{"formula": "ordered In₀.₇₅Ga₀.₂₅Te", "sg": "I4̄2m, tetragonal", "case": "(100)-oriented surface, 12.4-Å-thick slab", "xc": "PBE", "EA [eV]": 4.63}
{"formula": "magnesium germanium diphosphide (MgGeP₂)", "sg": "I4̄2d, tetragonal", "case": "(110)-oriented surface, 8.2-Å-thick slab", "xc": "HSE06@PBE", "EA [eV]": 4.07}